Mo(PF2)2(PF3)* dissociation into Mo(PF2)(PF3)* and PF2* on Mo(110) by harmonic transition-state theory on optB88-vdW//rev-vdW-DF2 (remark: the same calculation in rev-vdW-DF2 missed its lab check on barriers; a ligand is bound by another atom than usual; further bonds break past the saddle) -> base-10 logarithm of the forward reaction rate constant in s⁻¹ at 200 °C 6.1, base-10 logarithm of the forward reaction rate constant in s⁻¹ at 300 °C 7.3, base-10 logarithm of the forward reaction rate constant in s⁻¹ at 400 °C 8.1
the reaction Ru(dmpd)2* → Ru(dmpd)* + dmpd* on Ru(0001), dmpd: 2,4-dimethylpentadienyl by harmonic transition-state theory on rev-vdW-DF2 (remark: this method missed its lab check on barriers; the saddle is mainly another motion than the bond's breaking; further bonds break past the saddle) -> base-10 logarithm of the forward reaction rate constant in s⁻¹ at 200 °C 4.8, base-10 logarithm of the forward reaction rate constant in s⁻¹ at 300 °C 6.2, base-10 logarithm of the forward reaction rate constant in s⁻¹ at 400 °C 7.3, lg(k_rev/s⁻¹) at 300 °C, site-normalised, unit coverages -24.5, log10 of the probability of reaction per surface impingement from the gas at 300 °C -1.6